{"formula": "self-trapped holes (a peroxide at charge +2) in amorphous InGaZnO4 of low density (5.53 g/cm³)", "case": "on atoms within a few Å of an O site at the top of the valence band, originally bonded to Ga at 1.84 Å, Zn at 1.87 Å, Zn at 1.91 Å", "xc": "HSE06", "remark": "a learned potential made the glass; not checked against measurements, and a related check on crystals missed; one site in one model", "(2+/0) defect level below the bottom of the conduction band [eV]": 1.72, "(2+/0) defect level above the top of the valence band [eV]": 0.90}